Calculated properties

reaction Ir(C2H4)2Cp(g) + 9/16 N2H4(g) → Ir(s) + 7/8 CpH(g) + 7/4 C2H4(g) + 9/8 HCN(g) + 15/16 H2(g) by CCSD(T) with measured sublimation enthalpies => ΔH(298 K) of reaction 0.93 eV
reaction Pt(CH3)2(cod)(g) + 10 NH3(g) → Pt(s) + 10 HCN(g) + 19 H2(g), cod: 1,5-cyclooctadiene by ωB97M-V with measured sublimation enthalpies (remark: this method missed its lab check) => ΔH(298 K) of reaction 18.18 eV
the reaction WOF4(g) + 5/3 Si3H8(g) → WSi2(s) + 2 SiF2(g) + SiO(g) + 20/3 H2(g) by CCSD(T) with measured sublimation enthalpies and rev-vdW-DF2's formation energy of the solid => ΔH(298 K) of reaction -1.40 eV
reaction 1/3 AlH3(N(CH3)3)(g) + 1/2 [RhCl(CO)2]2(g) → Rh(s) + 1/3 AlCl3(g) + 1/3 N(CH3)3(g) + 2 CO(g) + 1/2 H2(g) by ωB97M-V with measured sublimation enthalpies (remark: this method missed its lab check) => ΔH(298 K) of reaction -0.43 eV
reaction Ti(N(CH3)2)4(g) + 3 AlH3(N(CH3)3)(g) → Al3Ti(s) + 3 N(CH3)3(g) + 4 CH3NCH2(g) + 13/2 H2(g) by CCSD(T) with measured sublimation enthalpies and rev-vdW-DF2's formation energy of the solid => ΔH(298 K) of reaction 4.71 eV
reaction Ni(CH2CHCH2)Cp(g) + 1/3 HCHO(g) → Ni(s) + 5/3 CpH(g) + 1/3 H2O(g) by CCSD(T) with measured sublimation enthalpies => ΔH(298 K) of reaction -0.20 eV
reaction 2 MoOCl4(g) + 2 SiH3CH3(g) → MoSi2(s) + MoO2Cl2(g) + 3 Cl2(g) + 3 H2(g) + 2 CH3(g) by ωB97M-V with measured sublimation enthalpies and rev-vdW-DF2's formation energy of the solid (remark: this method missed its lab check) => ΔH(298 K) of reaction 7.05 eV
reaction 5 MoH2Cp2(g) + 3 SiCl4(g) + 28/3 H2(g) → Mo5Si3(s) + 50/3 CH3CCH(g) + 12 HCl(g) by ωB97M(2) with measured sublimation enthalpies and rev-vdW-DF2's formation energy of the solid (remark: the same calculation in ωB97M-V missed its lab check) => ΔH(298 K) of reaction 25.43 eV
reaction NiCp(NO)(g) + 4 SiH3Cl(g) → NiSi2(s) + 1/3 CpH(g) + 2 SiCl2(g) + 2/3 C2H2(g) + HCN(g) + CO(g) + 19/3 H2(g) by CCSD(T) with measured sublimation enthalpies and rev-vdW-DF2's formation energy of the solid => ΔH(298 K) of reaction 2.05 eV
reaction Ni(tmeda)Cl2(g) + 11 AlH(CH3)2(g) → NiAl3(s) + 6 Al(CH3)3(g) + 2 Al(CH3)2Cl(g) + tmeda(g) + 11/2 H2(g), tmeda: tetramethylethylenediamine by ωB97M(2) with measured sublimation enthalpies and rev-vdW-DF2's formation energy of the solid (remark: the same calculation in ωB97M-V missed its lab check) => ΔH(298 K) of reaction -7.18 eV
the reaction Ti(CH3CH(CH3)O)4(g) → Ti(s) + 4 C2H2(g) + 4 CO(g) + 10 H2(g) by ωB97M-V with measured sublimation enthalpies (remark: this method missed its lab check) => ΔH(298 K) of reaction 20.74 eV